PET-MAD-S 1.6 (machine-learned potential) gives Ta5Nb4 (I4/mmm) (-3% uniaxial strain along [001]) an energy difference ΔE with respect to the unstrained lattice of 3.401 meV per atom and an applied uniaxial stress (σ > 0 for tension) of -2.027 GPa. PET-MAD-S 1.6 (machine-learned potential) gives AsPbPd5 (P4/mmm) (-2.4% equibiaxial strain in (001), other strain components zero) an energy difference ΔE with respect to the unstrained lattice of 19.12 meV per atom and an average in-plane stress (tensile positive) of -8.212 GPa. r2SCAN+SOC predicts that ClO3RbU (P21/m) (uniaxial ε_[100] = +3%, ε_⊥ = 0) has an energy difference ΔE with respect to the unstrained lattice of 2.874 meV per atom and an applied uniaxial stress (σ > 0 for tension) of 1.388 GPa. PET-MAD-S 1.6 (machine-learned potential) predicts that O5PdRaSr2 (Immm) (+1.6% [010] uniaxial strain) has an energy difference ΔE with respect to the unstrained lattice of 1.951 meV per atom and an applied uniaxial stress (σ > 0 for tension) of 2.489 GPa. r2SCAN predicts that AsCa (P-62m) (-1% [0001] uniaxial strain) has an energy difference ΔE with respect to the unstrained lattice of 0.839 meV per atom and an applied uniaxial stress (σ > 0 for tension) of -0.993 GPa. r2SCAN gives Pt2Sn3 (P21/m) ((010)-plane biaxial strain: +1.5%) (remark: doubtful) an energy difference ΔE with respect to the unstrained lattice of 2.726 meV per atom. PBEsol gives Al2FeLa3O9 (Cmmm) (uniaxial ε_[010] = +1.6%, ε_⊥ = 0) (remark: doubtful) an energy difference ΔE with respect to the unstrained lattice of 3.109 meV per atom and an applied uniaxial stress (σ > 0 for tension) of 5.689 GPa. PET-MAD-S 1.6+D3(BJ) (machine-learned potential) predicts that 3R-CCl2Lu2 (+2% [1-100] uniaxial strain) has an energy difference ΔE with respect to the unstrained lattice of 3.731 meV per atom and an applied uniaxial stress (σ > 0 for tension) of 2.955 GPa. rev-vdW-DF2 gives GaIn3Se2Te2 (R3m) ((0001)-plane biaxial strain: -2.4%) an energy difference ΔE with respect to the unstrained lattice of 7.975 meV per atom and an average in-plane stress (tensile positive) of -1.708 GPa. PBEsol predicts that AgGaHg2Te4 (I-42m) (-2.25% equibiaxial strain in (001), other strain components zero) has an energy difference ΔE with respect to the unstrained lattice of 10.66 meV per atom and an average in-plane stress (tensile positive) of -2.453 GPa. r2SCAN gives wolframite-type gallium tantalate ((010)-plane biaxial strain: -2%) an energy difference ΔE with respect to the unstrained lattice of 10.41 meV per atom and an average in-plane stress (tensile positive) of -7.921 GPa. SevenNet-l3i5 (machine-learned potential) gives vysotskite (PdS) (P42/m) (-1.2% uniaxial strain along [100]) an energy difference ΔE with respect to the unstrained lattice of 0.479 meV per atom and an applied uniaxial stress (σ > 0 for tension) of -0.712 GPa.